Simulation summary

When the (100) surface of Ca2Zr3O8 (C2/m) (slab: large) is calculated with the study of adsorption in HSE06+D4 (starting from r2SCAN's structures), the adsorption energy of F by HSE06+D4 is 1.93 eV. When orthorhombic calcium hafnium oxide(001) (Pnma) (slab: large) is calculated with the study of adsorption in HSE06+D4 (starting from r2SCAN's structures), the adsorption energy of F by HSE06+D4 is 0.39 eV.